Calculated properties

LAK on r2SCAN geometries run on cubic BN (F-43m) containing 1.3×10²¹ cm⁻³ substitutional Ge on B sites (1.56% site fraction), non-SOC calculation, ordered array of neutral impurities, host at its undoped r2SCAN lattice constants (remark: the same calculation in HSE06 missed its lab check) finished: EF − EV = 5.873 eV, electron optical mass = 0.430 m_0, unscreened plasma frequency = 2.07 eV